{"formula": "monoclinic HfO2", "sg": "P21/c", "case": "substitutional C on the O site (C_O), 3-fold Hf-coordinated O site, mean distance 2.08 Å, total magnetic moment 1 μB for q = +1 and 0 μB for q = 0, metastable configuration for q = 0", "xc": "HISS", "remark": "it has rearranged away from the named sites; one charge is never the lowest (negative U); the carrier changes its orbital on the way; such barriers missed their lab check, and real ones can be far lower", "classical thermal barrier for electron capture from the 1D configuration-coordinate model, starting charge state +1 [eV]": 0.49, "Marcus activation energy for electron capture by the defect in charge state +1 [eV]": 0.13}
{"formula": "4H-SiC", "sg": "P63mc", "case": "Co interstitial defect (Co_i), total magnetic moment 1 μB for q = 0 and 0 μB for q = -1", "xc": "DD-r2SCAN", "remark": "one charge is never the lowest (negative U); from an extrapolated curve; such barriers missed their lab check, and real ones can be far lower", "classical h⁺ capture barrier (CCD curve crossing, q_initial = -1) [eV]": 2.45}
{"formula": "alpha-quartz SiO2", "sg": "P3221", "case": "As on Si's site next to interstitial H, net spin 0 μB at charge 0 and 1 μB at charge -1", "xc": "r2SCAN", "remark": "it has rearranged away from the named sites; one charge is never the lowest (negative U); one vibration describes it poorly; from an extrapolated curve; such barriers missed their lab check, and real ones can be far lower", "classical thermal barrier for electron capture from the 1D configuration-coordinate model, starting charge state 0 [eV]": 0.88, "Marcus activation energy for electron capture by the defect in charge state 0 [eV]": 0.53, "Marcus hole-capture barrier, q = -1 [eV]": 0.85}
{"formula": "β-Si3N4", "case": "Ir interstitial defect (Ir_i), overall spin moment 1 μB when the defect charge is -2, 0 μB when it is -3, metastable arrangement when it is -2", "xc": "HISS", "remark": "one charge is never the lowest (negative U); the carrier changes its orbital on the way; such barriers missed their lab check, and real ones can be far lower", "classical thermal barrier for electron capture from the 1D configuration-coordinate model, starting charge state -2 [eV]": 0.13, "Marcus activation energy for electron capture by the defect in charge state -2 [eV]": 0.14, "Marcus hole-capture barrier, q = -3 [eV]": 2.10}
{"formula": "diamond cubic Si", "sg": "Fd-3m", "case": "Au on Si's site next to interstitial H, net spin 1 μB at charge -1 and 0 μB at charge -2", "xc": "r2SCAN", "remark": "one charge would lose its carrier to a band; a real capture probably passes through an excited state; such barriers missed their lab check, and real ones can be far lower", "classical thermal barrier for electron capture from the 1D configuration-coordinate model, starting charge state -1 [eV]": 0.06, "Marcus activation energy for electron capture by the defect in charge state -1 [eV]": 0.05, "Marcus hole-capture barrier, q = -2 [eV]": 1.24}